Calculated properties

| Formula | Space group | System | Functional | Remark | Result |
|---|---|---|---|---|---|
| InGaBi2S2 | Cm | +1.12% shear strain between [001] and [010] | SevenNet-0+D3(BJ) (machine-learned potential) | - | energy relative to the unstrained structure -0.017 meV/atom; shear stress -0.009 GPa |
| monoclinic Sr$_2$HfPtO$_6$ | C2/m | -1.5% biaxial strain in the (001) plane | SevenNet-l3i5 (machine-learned potential) | - | energy relative to the unstrained structure 4.286 meV/atom; ⟨σ$_∥$⟩ (tension positive) -3.466 GPa |
| monoclinic K$_2$SnHfSe$_4$ | P2/m | +2.25% shear strain between [100] and [010] | r2SCAN+SOC | - | energy relative to the unstrained structure 1.408 meV/atom; shear stress 0.711 GPa |
| tetragonal LiLa$_2$AuO$_2$Te$_2$ | P$\bar{4}$m2 | +1.5% biaxial strain in the (001) plane | MS-B86bl | - | energy relative to the unstrained structure 3.161 meV/atom; ⟨σ$_∥$⟩ (tension positive) 1.648 GPa |
| tetragonal ordered AlAs$_{0.4}$Sb$_{0.6}$ | I$\bar{4}$m2 | +2% biaxial strain in the (001) plane | PET-OMAD-S+D3(BJ) (machine-learned potential) | - | energy relative to the unstrained structure 5.186 meV/atom; ⟨σ$_∥$⟩ (tension positive) 1.579 GPa |
| NaZnSeH | R-3m | +1.5% biaxial strain in the (11-20) plane | DFT-PBEsol | - | energy relative to the unstrained structure 1.629 meV/atom; ⟨σ$_∥$⟩ (tension positive) 0.951 GPa |
| orthorhombic Nb$_3$B$_4$ | Immm | -1.6% biaxial strain in the (100) plane | MACE-MPA-0 (machine-learned potential) | - | energy relative to the unstrained structure 10.78 meV/atom; ⟨σ$_∥$⟩ (tension positive) -10.49 GPa |
| tetragonal B$_2$PAs | P$\bar{4}$m2 | +4.5% shear strain between [100] and [001] | DFT-PBEsol | - | energy relative to the unstrained structure 13.16 meV/atom; shear stress 7.453 GPa |
| tetragonal KNa$_4$CuO$_2$Se | P4/mmm | -3% uniaxial strain along [001] | MACE-MPA-0+D3(BJ) (machine-learned potential) | - | energy relative to the unstrained structure 4.792 meV/atom; uniaxial stress (tension positive) -2.651 GPa |
| InGa3PSb2As | Pmm2 | -1% uniaxial strain along [001] | DFT-PBEsol | - | energy relative to the unstrained structure 0.531 meV/atom; uniaxial stress (tension positive) -0.609 GPa |
| orthorhombic NiGe | - | +2% uniaxial strain along [001], other dimensions held | PET-OMAD-S (machine-learned potential) | - | energy relative to the unstrained structure 2.809 meV/atom; uniaxial stress (tension positive) 3.308 GPa |
| ScInN2 | R-3m | +2.4% biaxial strain in the (0001) plane, other dimensions held | DFT-PBEsol | - | energy relative to the unstrained structure 19.81 meV/atom; ⟨σ$_∥$⟩ (tension positive) 10.67 GPa |
| rhombohedral ordered Sc$_{0.5}$Ga$_{0.5}$N | R$\bar{3}$m | +2.4% uniaxial strain along [11-20], other dimensions held | DFT-PBEsol | - | energy relative to the unstrained structure 7.069 meV/atom; uniaxial stress (tension positive) 9.493 GPa |
| delafossite PdCoO$_2$ | R$\bar{3}$m | +1.2% shear strain between [11-20] and [1-100] | PET-MAD-S 1.6 (machine-learned potential) | - | energy relative to the unstrained structure 0.495 meV/atom; shear stress 1.267 GPa |
| tetragonal Mg$_3$BN$_3$ | P4/mmm | +2% biaxial strain in the (001) plane | DFT-PBEsol | - | energy relative to the unstrained structure 6.847 meV/atom; ⟨σ$_∥$⟩ (tension positive) 4.968 GPa |
| orthorhombic Ga$_2$SeTe$_2$ | Imm2 | +1% biaxial strain in the (001) plane | DFT (LDA) | - | energy relative to the unstrained structure 1.055 meV/atom; ⟨σ$_∥$⟩ (tension positive) 0.695 GPa |
| Cs2AgAuTe2 | P-6m2 | +1% uniaxial strain along [0001] | DFT (LDA) | - | energy relative to the unstrained structure 0.353 meV/atom; uniaxial stress (tension positive) 0.340 GPa |
| ZnS | P3m1 | -0.5% biaxial strain in the (10-10) plane | PET-OMAD-S+D3(BJ) (machine-learned potential) | - | energy relative to the unstrained structure 0.405 meV/atom; ⟨σ$_∥$⟩ (tension positive) -0.699 GPa |
| orthorhombic BaMg$_2$O$_3$ | Immm | +0.8% biaxial strain in the (100) plane | DFT-r2SCAN | - | energy relative to the unstrained structure 0.780 meV/atom; ⟨σ$_∥$⟩ (tension positive) 1.392 GPa |
| rhombohedral LaPdCuZn | R3m | -3.6% biaxial strain in the (11-20) plane | DFT-PBEsol | doubtful: two programs disagree under PBEsol | energy relative to the unstrained structure 21.41 meV/atom |
| SnGeSi6 | Pmm2 | +4.5% shear strain between [010] and [001] | GFN1-xTB (tight binding) | - | energy relative to the unstrained structure 6.370 meV/atom; shear stress 1.953 GPa |
| V3Cr2W7 | Immm | +2.4% biaxial strain in the (100) plane | PET-OMAD-S (machine-learned potential) | - | energy relative to the unstrained structure 17.80 meV/atom; ⟨σ$_∥$⟩ (tension positive) 8.130 GPa |
| orthorhombic Be$_2$C$_3$ | Pnnm | +3.6% uniaxial strain along [010] | DFT-PBEsol | - | energy relative to the unstrained structure 6.483 meV/atom; uniaxial stress (tension positive) 6.981 GPa |
| cubic BaZrO3 | Pm-3m | -1% uniaxial strain along [001] | optB88-vdW | - | energy relative to the unstrained structure 1.129 meV/atom; uniaxial stress (tension positive) -2.834 GPa |